formula & space group & method & remark & energy of mixing from AgSbSe3 and AgSbS3 in the Cmcm structure [meV/atom] \\
\hline
AgSbSe2S & Cmc21 & mBEEF & doubtful: the cell and its end members may not have kept one structure & 10.02 \\